First-principles data

optB88-vdW//r2SCAN+rVV10 run on Cu2O(100) slab with 5.6 bridge-bonded OH per nm² (native Cu oxide model), bis(ethylcyclopentadienyl)ruthenium adsorbed on a full inhibitor layer of butanethiol (bound by BuSH + OH* → C4H9S* + H2O; 5.6 per nm²), less one molecule per cell,, slab cell with a surface area of 1.43 nm² (remark: not checked against measurements) finished: molecular ΔE_ads (negative for binding) = -0.95 eV